First-principles data

bare TiN(100) surface, Co(CO)3(NO) adsorbed on a full inhibitor layer of aniline (bound by aniline → C6H6N* + ½ H2; 4.5 per nm²), less one molecule per cell,, 1.78 nm² supercell; optB88-vdW//r2SCAN+rVV10 (remark: not checked against measurements; it binds more strongly between the inhibitors); adsorption energy for molecular (undissociated) adsorption, negative if favourable -0.60 eV
amorphous HfO2 with 6.7 OH/nm², GaCl3 adsorbed on a full inhibitor layer of (dimethylamino)trimethylsilane (bound by SiMe3(NMe2) + H* → SiC3H9* + C2H7N; 2.5 per nm²), 1.19 nm² supercell; transition-state theory on HSE06-D3(BJ)//r2SCAN+rVV10 (remark: not checked against measurements; one patch of a glass that a learned potential made; with estimated vibrations); Arrhenius activation energy for molecular desorption (250 °C) 2.01 eV; base-10 logarithm of the rate constant for desorption of the intact molecule in s⁻¹ at 150 °C -5.8; base-10 logarithm of the rate constant for desorption of the intact molecule in s⁻¹ at 250 °C -1.2; base-10 logarithm of the rate constant for desorption of the intact molecule in s⁻¹ at 350 °C 1.9
clean ruthenium (0001) surface, reaction Rh(acac)3 → C15H20O6Rh* + H* (by C-H scission; Rh(acac)3 = tris(acetylacetonato)rhodium), surface cell area 1.57 nm², p = 10 Pa; transition-state theory on r2SCAN+rVV10 (remark: this method missed its lab check on sticking probabilities; assumes that the H is carried off; crowded by its periodic images; the adsorbed molecule has a nearly broken bond; with estimated vibrations); log10 of the site-normalised net rate (s⁻¹) at 150 °C, parallel reactions not considered 0.7; log10 of the site-normalised net rate (s⁻¹) at 250 °C, parallel reactions not considered 3.0; log10 of the site-normalised net rate (s⁻¹) at 350 °C, parallel reactions not considered 3.9; log10 of the site-normalised net rate (s⁻¹) at 450 °C, parallel reactions not considered 4.0
amorphous SiO2 with 4.1 OH/nm², reaction O-H* + Ru(tmm)(CO)3 → O-Ru(CO)3(tmm·H)* (Ru(tmm)(CO)3 = tricarbonyl(trimethylenemethane)ruthenium) at a full inhibitor layer of phenylphosphonic acid (bound by PhPO3H2 + OH* → PC6H6O3* + H2O; 3.4 per nm²), surface cell area 1.45 nm², p = 10 Pa; transition-state theory on r2SCAN+rVV10 (remark: not checked against measurements; a surface atom is drawn up, over an unknown barrier; from a constrained structure, not a true saddle; one patch of a glass that a learned potential made; the final products' energy is unknown; the slab has a lower form; with estimated vibrations); log10 of the site-normalised net rate (s⁻¹) at 150 °C, parallel reactions not considered -53.5; log10 of the site-normalised net rate (s⁻¹) at 250 °C, parallel reactions not considered -43.6; log10 of the site-normalised net rate (s⁻¹) at 350 °C, parallel reactions not considered -36.9
clean tungsten (110) surface, reaction [C2H5S]* + Hf(NMe2)4 → NMe2* + [C2H5S]Hf(NMe2)3 (Hf(NMe2)4 = tetrakis(dimethylamido)hafnium) at a full inhibitor layer of diethyl disulfide (bound by Et2S2 → 2 C2H5S*; 2.7 per nm²), less one molecule per cell,, surface cell area 1.48 nm², p = 10 Pa; transition-state theory on r2SCAN+rVV10 (remark: not checked against measurements; an unconfirmed saddle; with estimated vibrations); log₁₀ of the Arrhenius prefactor for the surface reaction starting from the adsorbed state, in s⁻¹, at 250 °C 8.5; log10 k_fwd (k_fwd in s⁻¹, adsorbed reactant) at 250 °C 3.2
clean copper (111) surface, reaction Ru(C6H6)(chd) → C12H13Ru* + H* (by C-H scission; Ru(C6H6)(chd) = (benzene)(1,3-cyclohexadiene)ruthenium) at a full inhibitor layer of aniline (bound by aniline → C6H6N* + ½ H2; 5.4 per nm²), surface cell area 1.48 nm², p = 10 Pa; transition-state theory on rev-vdW-DF2//r2SCAN+rVV10 (remark: not checked against measurements; a surface atom is drawn up, over an unknown barrier; from a constrained structure, not a true saddle; the final products' energy is unknown; with estimated vibrations); log10 of the site-normalised net rate (s⁻¹) at 150 °C, parallel reactions not considered -32.7; log10 of the site-normalised net rate (s⁻¹) at 250 °C, parallel reactions not considered -26.5; log10 of the site-normalised net rate (s⁻¹) at 350 °C, parallel reactions not considered -22.3
bare cubic-phase TaN(100) with a distortion, reaction Ta(NMe2)5 → Ta(NMe2)4* + NMe2* (Ta(NMe2)5 = pentakis(dimethylamido)tantalum) at a full inhibitor layer of acetic acid (bound by AcOH → C2H3O2* + ½ H2; 5.2 per nm²), less one molecule per cell,, 1.54 nm² supercell; rev-vdW-DF2//r2SCAN+rVV10 (remark: not checked against measurements; from a constrained structure, not a true saddle; its electronic state is in doubt; the ideal slab's distortion is peculiar to this cell); apparent barrier (transition state vs. separated reactants) 0.98 eV; Ea from the adsorbed state 1.90 eV; ETS(inhibited) − ETS(uninhibited), each at its best site 2.99 eV
H/4H-SiC(0001) (one H on every first-layer Si), reaction Si-H* + MoCl5 → Si-Cl* + MoHCl4, 0.98 nm² supercell; HSE06-D3(BJ)//r2SCAN+rVV10 with a ωB97M-V cluster correction (remark: not checked against measurements; on the hexagonally stacked one of this polytype's two terraces); reaction energy with the products still adsorbed, referenced to the separated reactants -1.20 eV; ΔEr for non-interacting reactants going to non-interacting products -0.66 eV; reaction energy for desorption of the gaseous product 0.54 eV
bare Si-Co-Si-terminated CoSi2(111) surface, reaction MoCl5 → MoCl4* + Cl* at a full inhibitor layer of butanethiol (bound by BuSH → C4H9S* + H*; 3.6 per nm²), 1.10 nm² supercell; r2SCAN+rVV10 (remark: not checked against measurements; from a constrained structure, not a true saddle; the adsorbed precursor is ionized, so this holds only at about one per cell); Ea from the adsorbed state 0.29 eV
amorphous Si3N4 with 4.3 NH2 and 4.3 NH per nm², reaction [C2H4S2]H* + Hf(NMe2)4 → [C2H4S2]Hf(NMe2)3* + HNMe2 (Hf(NMe2)4 = tetrakis(dimethylamido)hafnium) at a full inhibitor layer of 1,2-ethanedithiol (bound by ethanedithiol + NH2* → C2H5S2* + NH3; 3.4 per nm²), 1.16 nm² cell, gas at 10 Pa; transition-state theory on r2SCAN+rVV10 (remark: not checked against measurements; its edge-sharing tetrahedra may be unusually reactive; one patch of a glass that a learned potential made; the reference layer relaxed to a lower form; the slab has a lower form; the top may be a constrained point on the way into the layer; with estimated vibrations); log10 of the site-normalised net rate (s⁻¹) at 150 °C, parallel reactions not considered 4.0; log10 of the site-normalised net rate (s⁻¹) at 250 °C, parallel reactions not considered 3.0; log10 of the site-normalised net rate (s⁻¹) at 350 °C, parallel reactions not considered 2.0
amorphous MoO3 with 4.1 OH per nm² (a model of molybdenum's native oxide), carrying the product of O-H* + Ru(tmm)(CO)3 → O-Ru(CO)3(tmm·H)*, reaction Ru(CO)3(tmm·H)* + H2 → Ru(CO)2(tmm·H)(H2)* + CO, surface cell area 1.46 nm², p = 10 Pa; transition-state theory on ωB97M-V//r2SCAN+rVV10 (remark: not checked against measurements; one patch of a glass that a learned potential made; with estimated vibrations); Ea,des of the gaseous product at 250 °C (Arrhenius) 0.21 eV; 250 °C desorption rate constant of the gaseous product, as log10(k/s⁻¹) 11.7